| formula | system | theory | remark | wavefunction weight on layer 5 from the bottom at the conduction band edge Ec [%] | wavefunction weight on layer 6 from the bottom at the conduction band edge Ec [%] |
|---|---|---|---|---|---|
| 6-layer stack of BN in Ab Bc Ca Bc Ca Ab stacking | stacking order: bottom → top, anions: uppercase | rev-vdW-DF2 with spin-orbit coupling | not checked against measurements | 35 | 34 |